Computed values

compound; case; method; nuclear quadrupole coupling constant (NQCC) of gallium-69 [MHz]; site spin magnetisation (Voronoi-cell integration) [electrons]
GaN; Fe_Ga–F_N pair, charge +1, spin 2, about Cs symmetry, nucleus: Ga with 4 N at 1.91 to 1.95 Å, 3.31 Å from the atom with the most spin; PBEsol on HSE06 geometries; -7.47; 0.013